Simulation summary

Q: What does HSE06 give for Ir on the In site in bixbyite In2O3 [#206] (charge +2, spin 1, on the In site with 6 O at a mean 2.18 Å, about Ci symmetry, nucleus: In with 6 O at 2.12 to 2.28 Å, 3.37 Å from the atom with the most spin, mean of 2 alike)?
A: The CQ(¹¹⁵In) is 161 MHz, the nuclear quadrupole coupling asymmetry η is 0.56, the local spin population from Voronoi analysis is -0.001 electrons and the s-orbital spin population in the atom's PAW sphere is -0.001 electrons.